First-principles data

r²SCAN+rVV10 gives the etch step (*N)2(*NH)Si(OH) + H2O(g) + H2O(g) → (*N)2Si(OH)2···*NH2 + H2O(g) (H2O adding across the Si-N back bond (to *NH), with a second H2O as the proton's relay) on a-Si3N4 with 4.3 NH2/nm² and 4.3 NH/nm² (initial d(Si–O) = 1.64 Å and d(Si–N) = 1.71, 1.79, 1.86 Å at the reacting Si, cell area 1.16 nm²) (remark: one patch of a glass that a learned potential made; one site of one small amorphous model; other bonds change too; the surface is metastable, as it has a lower form) a ZPE correction to the activation energy from the adsorbed state of -0.12 eV and a ΔE_ZPE of the transition state vs. separated reactants of 0.09 eV.

r²SCAN+rVV10 gives the etch step (*O)3SiF + HF(g) → (*O)2SiF2 + *OH (HF breaking the Si-O back bond; once the site has reacted with 1 HF) on clean α-quartz SiO2(0001) with siloxane-bridge termination (cell area 1.44 nm²) a ZPE correction to the activation energy from the adsorbed state of -0.06 eV, a ΔE_ZPE of the transition state vs. separated reactants of 0.00 eV, a ΔZPE_ads (before reaction) of 0.07 eV and a vibrational zero-point correction to the product energy with respect to the infinitely separated reactants of 0.08 eV.

r²SCAN+rVV10 gives the etch step CH2F2(g) → CH2F (on 1 Al and 1 O) + F (on 1 Al) (CH2F2 breaking its C-F bond) on bare α-Al2O3(1-102) slab (cell area 1.22 nm²) a ZPE correction to the activation energy from the adsorbed state of -0.07 eV, a ΔE_ZPE of the transition state vs. separated reactants of -0.02 eV, a ΔZPE_ads (before reaction) of 0.05 eV and a vibrational zero-point correction to the product energy with respect to the infinitely separated reactants of 0.03 eV.

r²SCAN+rVV10 gives the etch step Cl2(g) → Cl (on a further Ge) + Cl (on a further Ge), with the surface's Ge-Ge and Ge-Ge parted, and Ge-F formed (the first reaction of Cl2 near the Ge-Ge back bond of (*Ge)GeF3; once the site has reacted with 2 F2) on Ge(111) terminated with one F per outermost Ge atom (1.25 nm² supercell) (remark: an adsorbed atom starts beneath the surface) a zero-point correction to the activation barrier from the adsorbed state of -0.02 eV, a ZPVE correction to the saddle-point energy relative to isolated reactants of 0.00 eV and a zero-point vibrational energy correction to the adsorption energy before reaction of 0.02 eV.